First-principles data

DFT-PBEsol run on tetragonal Cd2GeSe4 (I-42m, no. 121) finished: total-energy difference E − E_Aem2 = -48.83 meV atom⁻¹